tBuNHNH2 adsorbed on α-cristobalite SiO2(101) with 4.9 single silanols per nm², coverage 0.61 per nm², intact
functional: ωB97M-V//r²SCAN+rVV10
remark: the same calculation in r2SCAN+rVV10 missed its lab check
adsorption energy (negative if bound): -0.96 eV